DFT results

r2SCAN-D4//ωB97X-D3(BJ) run on electron-induced heterolytic cleavage GeH3I → GeH3⁺ + I⁻ in the gas phase (remark: not checked against measurements) finished: reaction threshold energy from thermochemistry at 0 K = 7.94 eV
B2GP-PLYP-D3(BJ)//ωB97X-D3(BJ) run on electron-induced heterolytic cleavage ZrI3 → ZrI2⁺ + I⁻ in the gas phase (remark: not checked against measurements) finished: reaction threshold energy from thermochemistry at 0 K = 7.88 eV